Computed values

## SnZr4C2Se (No. 187), neutral zirconium monovacancy (VZr) (site 2 of 2), 32-atom supercell
BLYP results
remark: doubtful
electronic DOS in a window of about ±0.4 eV centered on the Fermi energy: 0.298 states/eV per atom

## AuPd2Fe (No. 123), (110) facet, 7.8 Å slab
rMS-RPBEl results
remark: doubtful: it includes the strain energy of another functional's geometry
surface energy σ: 1.51 J/m2